Simulation summary

Task: estimate the DFT-r2SCAN result for Ag2Cu2Al7In (Fmm2).
Answer: mean Al–neighbor distance (10 nearest neighbors) 2.821 Å